| Formula | Symmetry | System | Theory | (ρ₀λ)_a, constant mean free path [×10⁻¹⁶ Ω m²] | b-axis ρ₀λ figure of merit in the constant-mean-free-path approximation [×10⁻¹⁶ Ω m²] | c-axis ρ₀λ figure of merit in the constant-mean-free-path approximation [×10⁻¹⁶ Ω m²] | ρλ product (constant mean free path, from the direction-averaged conductivity) [×10⁻¹⁶ Ω m²] |
|---|---|---|---|---|---|---|---|
| W₂NiB₂ | Immm | r2SCAN-relaxed structure, a < b < c | GGA-PBEsol | 17.4 | 16.7 | 17.7 | 17.3 |